Computed values

RPBE//rev-vdW-DF2 gives Mo(C₆H₆)₂ on the (110) surface of molybdenum precovered with 4.6 hydrogen atoms per nm² (1.75 nm² surface supercell) (remark: the same calculation in rev-vdW-DF2 missed its lab check on clean surfaces) an adsorption energy (negative if bound) of -0.10 eV and a change in adsorption energy from the clean surface (positive if weaker) of 0.07 eV.

r2SCAN+rVV10 gives AlMe2(OiPr) adsorbed on bare Si0.5Ge0.5(100), with buckled dimers (p(2×2)) (associative (non-dissociative) adsorption at 0.82 nm⁻²) (remark: this method missed its lab check; one random arrangement of the alloy; counts from the monomer, though the vapour can be largely dimers; at best metastable, as a reacted form is lower in r2SCAN+rVV10) an adsorption energy (negative if bound) of -2.63 eV.